Calculated properties

compound & space group & functional & result \\
\hline
CrPuO6 & C2 & r2SCAN+rVV10 shifted to the HSE06 gap & principal refractive index at 589 nm (axis inclined 37° to c) 1.98; RI at 589 nm (vibration direction 32° from a) 2.38; refractive index for 589 nm light polarised parallel to the b-axis 2.49 \\
Mg14FeVO16 & Pmmm & r2SCAN+U & electron DOS mass m$_{de}$ 5.1 m_e; N$_c$ at room temperature 2.8e+20 cm^-3; energy difference from the first conduction band to the next with the same spin 0.01 eV; m$_h$* (DOS) 28 m_e; effective density of states in the valence band at room temperature 3.6e+21 cm^-3; VB1–VB2 splitting in the spin channel of the VBM 0.00 eV \\
PaNp$_2$S$_6$ & Immm & r²SCAN & formation energy -1.95 eV atom⁻¹ \\
YMgBi$_2$ & P4/nmm & r2SCAN+rVV10 & zz component of the Y electric-field-gradient tensor in its principal axis system -2.58 ×10²¹ V/m²; electric field gradient asymmetry η at the yttrium nucleus 0.00; zz component of the Mg electric-field-gradient tensor in its principal axis system 0.02 ×10²¹ V/m² \\
Rb$_4$FeS$_4$ & P4$_2$/nmc & r2SCAN+rVV10 & electron DOS mass m$_{de}$ 2.5 m_e; N$_c$ at room temperature 1e+20 cm^-3; energy difference from the first conduction band to the next with the same spin 0.00 eV; separation between the spin-up and spin-down conduction band minima 1.14 eV; effective mass (holes) 2.6 m_e; m$_h$* (DOS) 4.0 m_e \\
Cs$_3$TiCl$_7$ & P4/mbm & r2SCAN+rVV10 & avg. Bader vol. (Cs) 38.2 Å^3; avg. Bader vol. (Ti) 8.1 Å^3; avg. Bader vol. (Cl) 32.3 Å^3 \\
AgAu$_5$Ge & P4/mmm & r²SCAN & imaginary part of the interband dielectric function at 3 eV 7.5; imaginary part of the interband dielectric function at 5 eV 4.5 \\
CsBiCr$_2$O$_8$ & P$\bar{3}$ & r²SCAN & effective mass of conduction electrons within the a–b plane 2.0 m_e; effective mass of electrons along the crystallographic c axis 26 m_e \\
Zr3TiBi4 & Pmmn & r2SCAN+rVV10 & number of electrons in occupied 4d states per Zr atom 3.1; DOS-weighted average of E − E$_F$ over occupied Zr 4d states -1.93 eV; number of electrons in occupied 3d states per Ti atom 2.9; DOS-weighted average of E − E$_F$ over occupied Ti 3d states -1.38 eV; number of electrons in occupied 6s states per Bi atom 1.7; DOS-weighted average of E − E$_F$ over occupied Bi 6s states -11.19 eV \\
NbCuZn & P2$_1$/m & r²SCAN & volume-normalized absorption cross section of a small nanosphere in water (400–700 nm) 14 μm²/μm³; volume-normalized absorption cross section of a small nanosphere in water (700–1350 nm) 4.5 μm²/μm³ \\
Y3Rh2Ir7 & R-3m & r²SCAN & DOS at E$_F$ 0.89 per eV per atom \\
Ti$_3$VC$_3$ & Cmcm & r²SCAN & number of electrons in occupied 3d states per Ti atom 2.8; DOS-weighted average of E − E$_F$ over occupied Ti 3d states -2.81 eV; number of electrons in occupied 3d states per V atom 3.7; DOS-weighted average of E − E$_F$ over occupied V 3d states -2.20 eV; number of electrons in occupied 2p states per C atom 3.4; DOS-weighted average of E − E$_F$ over occupied C 2p states -3.47 eV \\
Rb$_2$BeF$_4$ & Pnma & r²SCAN & second-order elastic constant C$_{11}$ 56.9 GPa; second-order elastic constant C$_{12}$ 23.0 GPa; second-order elastic constant C$_{13}$ 23.8 GPa; second-order elastic constant C$_{22}$ 53.1 GPa; second-order elastic constant C$_{23}$ 18.8 GPa; second-order elastic constant C$_{33}$ 51.7 GPa \\
YFe2Al10 & Cmcm & r²SCAN & formation energy -0.30 eV atom⁻¹ \\
K$_2$BiWO$_4$(PO$_4$) & Ibca & r²SCAN & P–O nearest-neighbor distance 1.54 angstrom; W–O nearest-neighbor distance 1.77 angstrom; Bi–O nearest-neighbor distance 2.36 angstrom; K–O nearest-neighbor distance 2.67 angstrom \\
ordered Rb$_{1.5}$K$_{0.5}$SeO$_3$ & P$\bar{3}$m1 & r²SCAN & energy above hull (E$_{hull}$) 0.0 meV per atom; crystal binding energy relative to isolated atoms 3.70 eV atom⁻¹; density 3.65 g/cm^3 \\
C$_9$H$_{11}$ClCuN$_6$ & Pmn2$_1$ & r2SCAN+rVV10 & energy above hull (E$_{hull}$) 191 meV per atom; crystal binding energy relative to isolated atoms 4.71 eV atom⁻¹; density 1.74 g/cm^3 \\
CaPbCdCl$_6$ & P$\bar{3}$1c & r2SCAN shifted to the HSE06 gap + spin-orbit coupling & refractive index perpendicular to the c axis at 589 nm 1.94; refractive index along the c axis at 589 nm 1.92 \\
LaZn2Sn2 & Cmcm & r²SCAN & calculated energy gap 0.00 eV \\
Ca$_5$As$_2$ & P$\bar{1}$ & r2SCAN+rVV10 & number of interstitial electrons per formula unit 0.98 \\
Na$_2$SrIrO$_4$ & I$\bar{4}$m2 & r²SCAN & ⟨q$_{Bader}$⟩(Na) 0.88 e; ⟨q$_{Bader}$⟩(Sr) 1.61 e; ⟨q$_{Bader}$⟩(Ir) 1.36 e; ⟨q$_{Bader}$⟩(O) -1.18 e \\
Y$_3$W$_2$N$_6$ & I4/mmm & r²SCAN & volume-normalized absorption cross section of a small nanosphere in water (400–700 nm) 9.9 μm²/μm³; volume-normalized absorption cross section of a small nanosphere in water (700–1350 nm) 17 μm²/μm³ \\
BaRh$_4$Se$_8$ & C2/m & r²SCAN & m$_h$ at 4° to [001] 0.31 m_e; effective hole mass parallel to b 2.6 m_e; hole effective mass at 4 degrees from the direction perpendicular to the bc plane 3.3 m_e \\
tetragonal KMnF$_3$ & I4/mcm & r2SCAN+U shifted to the HSE06 gap & direct absorption edge (α = 1 μm⁻¹) 6.31 eV; calculated absorption onset energy minus bandgap 1.10 eV; direct absorption edge (α = 10 μm⁻¹) 6.88 eV; direct contribution to the absorption coefficient at 589 nm 0.00 per μm; theoretical maximum power conversion efficiency of a 0.5 μm thick solar cell from direct absorption 0.0 % \\
AgTi$_4$(PO$_4$)$_6$ & P$\bar{1}$ & r²SCAN & second-order elastic constant C$_{11}$ 131 GPa; second-order elastic constant C$_{12}$ 7.8 GPa; second-order elastic constant C$_{13}$ 59.1 GPa; second-order elastic constant C$_{22}$ 133 GPa; second-order elastic constant C$_{23}$ 60.4 GPa; second-order elastic constant C$_{33}$ 134 GPa \\
Co$_4$SnSe$_8$ & F$\bar{4}$3m & HSE06 & calculated E$_g$^dir 0.46 eV; calculated fundamental gap including spin–orbit effects 0.31 eV; calculated SOC-corrected minimum direct gap 0.31 eV \\
hexagonal K$_3$Bi & P6$_3$/mmc & r2SCAN+rVV10 & second-order elastic constant C$_{11}$ 25.4 GPa; second-order elastic constant C$_{12}$ 10.4 GPa; second-order elastic constant C$_{13}$ 3.4 GPa; second-order elastic constant C$_{33}$ 27.8 GPa; second-order elastic constant C$_{44}$ 4.8 GPa \\
CaPdPt3B & P6/mmm & r²SCAN & ⟨q$_{Bader}$⟩(Ca) 1.48 e; ⟨q$_{Bader}$⟩(Pd) -0.26 e; ⟨q$_{Bader}$⟩(Pt) -0.54 e; ⟨q$_{Bader}$⟩(B) 0.38 e \\
Na2SnF4 & C2/c & r²SCAN & splitting of the top two valence bands 0.05 eV \\
AgP$_3$O$_9$ & C222$_1$ & r²SCAN & compression modulus 60 GPa \\
Cs$_4$CaCd$_3$Br$_{12}$ & Im$\bar{3}$m & r2SCAN+rVV10 & electric field gradient asymmetry η at the cadmium nucleus 0.00 \\
ScNbS$_4$ & C2/m & r2SCAN+rVV10 & DOS at E$_F$ 0.041 per eV per atom \\